Computed values

HSE12 predicts that NiAg2Sn2 (space group No. 187) (remark: without LO-TO splitting) has a highest zone-center phonon of 206 cm⁻¹.

DFT (PBEsol) predicts that ordered AgBr0.2I0.8 (space group No. 139) has a hole mass (harmonic mean over directions) of 0.451 m_e, a shear modulus (Hill average) of 13.38 GPa, a Young's modulus (Hill average) of 36.69 GPa, an elastic constant C11 of 64.20 GPa and an elastic constant C12 of 43.31 GPa.

r²SCAN+D4 gives magnesium selenate (space group No. 82) (biaxially strained by +1.5% in the (001) plane) a mean electronic relative permittivity of 2.099, a long-wavelength refractive index (mean over directions) of 1.449 and a birefringence (extraordinary less ordinary index) of 0.000.

DFT (PBEsol) predicts that BaCuScSe3 (space group P21/m) has a formation energy of -1.51 eV per atom.

PET-OMat-S (machine-learned potential) gives InGaNBi (space group Pmn21) a formation energy of 0.18 eV per atom.

DFT (LDA) gives MgZnSeTe (space group No. 160) a hole mass (harmonic mean over directions) of 0.238 m_e.

OFR2 predicts that AgCuAl4 (space group No. 124) has a density of states within about 0.4 eV of the Fermi level of 0.316 states/eV per atom.

HLE17 predicts that KSnH (space group No. 11) has an electron effective mass of 0.19 electron masses.

hybrid DFT (HSE06) gives Zr2PdNiZn2In2 (space group No. 115) a density of states within about 0.2 eV of the Fermi level of 0.294 states/eV per atom.

HISS predicts that orthorhombic MgSiN2 (space group Pna21) (+0.75% biaxial strain in the (100) plane) has a calculated band gap of 6.40 eV. Experiment gives unstrained MgSiN2 (Pna21) a band gap of 5.6 eV (X-ray emission and absorption).

DFT (PBEsol) gives Ag2HgSnS2Te2 (space group No. 42) a lowest optical phonon at the zone centre (negative if imaginary) of 14.02 cm⁻¹.

TASK predicts that Fr2AgScBr2Cl4 (space group No. 139) has a calculated smallest direct gap of 3.842 eV.